MoO(OH)Br2* + H* → MoOBr2* + H2O* on Mo(111)
functional: rev-vdW-DF2
remark: this method missed its lab check; the barrier may be far too high, as the path may not begin at the reactant's lowest pose; only an estimate, as no saddle converged; further bonds break past the saddle
ETS − EIS, with the reactants adsorbed separately as the initial state: 1.21 eV

reaction of [Zn(H2O)6]²⁺ with C3H10N2 in water to give [Zn(C3H10N2)(H2O)4]²⁺ and 2 H2O, ligand, in any protonation state: 1,3-diaminopropane
functional: PBE0-D3(BJ)/SMD//B3LYP-D4 with no outer waters
remark: the same calculation in ωB97M-V/SMD missed its lab check; the method's mean absolute error on like measurements is 8.8 log units
base-10 logarithm of the binding constant K at 25 °C: 12.1

corundum (aluminum(III) oxide), Zn incorporated on the Al sublattice (Zn_Al), charge +1, spin 1, about C3 symmetry, nucleus: O with 4 Al at 1.86 to 1.99 Å, 3.81 Å from the atom with the most spin, mean of 3 alike
functional: DFT-HSE06
principal component of A(¹⁷O) with the smallest absolute value: 0.10 MHz
¹⁷O principal hyperfine coupling constant (middle by magnitude): 0.21 MHz
¹⁷O A-tensor eigenvalue of largest magnitude: -5.20 MHz
core contribution to the ¹⁷O Fermi contact term: 1.44 MHz

ordered Hf0.5Zr0.5O2 (P-1, No. 2), Ti incorporated on the Hf sublattice (Ti_Hf), alloy with an ordered atomic arrangement
functional: DD-RSH-CAM
remark: this charge state isn't settled
nearest-neighbour distance dNN of Ti (neighbour: O), charge +2: 1.90 Å
displacement of Ti from the lattice site in charge state +2: 0.26 Å
nearest-neighbour distance dNN of Ti (neighbour: O), charge 0: 1.86 Å
displacement of Ti from the lattice site in charge state 0: 0.11 Å
nearest-neighbour distance dNN of Ti (neighbour: O), charge -1: 2.02 Å
displacement of Ti from the lattice site in charge state -1: 0.06 Å

clean ruthenium (0001) surface, inhibitor layer of CF3COOH (bound by CF3COOH → C2O2F3* + ½ H2), 1.57 nm² periodic slab model
functional: r2SCAN+rVV10
remark: this method missed its lab check on layers' densities and losses
reaction energy per molecule for raising the grafting density from 0 to 0.6 nm⁻²: -1.59 eV
reaction energy per molecule for raising the grafting density from 0.6 to 1.3 nm⁻²: -1.76 eV
reaction energy per molecule for raising the grafting density from 1.3 to 1.9 nm⁻²: -1.93 eV
reaction energy per molecule for raising the grafting density from 1.9 to 2.5 nm⁻²: -1.82 eV
reaction energy per molecule for raising the grafting density from 2.5 to 3.8 nm⁻²: -1.87 eV
reaction energy per molecule for raising the grafting density from 3.8 to 4.4 nm⁻²: -1.89 eV

Ga2LiRh (Fm-3m, No. 225)
functional: DFT-PBEsol
remark: not checked against measurements
(ħω_p)²: 55.3 eV²

gaseous TaCl(NMe2), name: chloro(dimethylamido)tantalum
functional: binary-encounter-Bethe (BEB) theory on Hartree-Fock orbitals with an ωB97M-V threshold
remark: not checked against measurements; Hartree-Fock's electronic state may differ from DFT's; a ground state's spin is unsure; spin-contaminated
electron-impact TICS at 8 eV: 0.212 Å²
electron-impact TICS at 10 eV: 0.969 Å²
electron-impact TICS at 12 eV: 1.88 Å²
electron-impact TICS at 15 eV: 3.73 Å²
electron-impact TICS at 20 eV: 7.19 Å²
electron-impact TICS at 30 eV: 11.9 Å²

Y/Nb co-doped tetragonal HfO2 (P42/nmc) with 6.25% Y and 6.25% Nb on the cation sites, relaxed lattice parameters and positions (zero stress), one Hf28Y2Nb2O64 SQS, no configurational averaging
functional: DFT-PBEsol
remark: not checked against measurements; the tetragonal cell is distorted, and is tetragonal only on average; the cell is held, and may deform if free
average high-frequency dielectric constant ε∞: 5.21